(100)-oriented Al2 Nb3 surface (P4/mbm, No. 127), thickness t = 13.9 Å by r²SCAN+SOC => average DOS within approximately ±0.2 eV of the Fermi level 0.628 states/eV per atom
Cu1 Ni1 (R-3m, No. 166) by LDA => average DOS within approximately ±0.2 eV of the Fermi level 1.132 states/eV per atom, mean magnitude of the group velocity on the Fermi surface 2.628 10⁵ m/s, spin polarisation of the electronic states near the Fermi level -58.54 %, maximum atom-resolved spin moment 0.396 μ_B
(100)-oriented Fe5 Ni7 surface (C2/m, No. 12), thickness t = 15.8 Å by WC => average DOS within approximately ±0.2 eV of the Fermi level 0.883 states/eV per atom, spin polarisation of the electronic states near the Fermi level -66.85 %, maximum atom-resolved spin moment 3.114 μ_B
(11-20)-oriented C2 N2 Nb1 Zr3 surface (P-6m2, No. 187), thickness t = 7.9 Å by PBEsol => average DOS within approximately ±0.2 eV of the Fermi level 0.504 states/eV per atom
(10-10)-oriented Ir1 Mg3 Pt2 Y3 surface (P-62m, No. 189), thickness t = 18.9 Å by HISS => average DOS within approximately ±0.2 eV of the Fermi level 0.530 states/eV per atom
Ti3FeIr2 (P4/mmm), (101) surface, 8.4 Å film by HSE06 (remark: doubtful) => average DOS within approximately ±0.2 eV of the Fermi level 0.381 states/eV per atom
C4 Fe1 Sc3 (Immm, No. 71) by PBEsol => average DOS within approximately ±0.2 eV of the Fermi level 0.372 states/eV per atom, spin polarisation of the electronic states near the Fermi level -7.76 %, maximum atom-resolved spin moment 0.630 μ_B
N1 Th1, slab model of the (001) surface, around 13 Å in thickness by PBEsol+SOC => average DOS within approximately ±0.2 eV of the Fermi level 0.412 states/eV per atom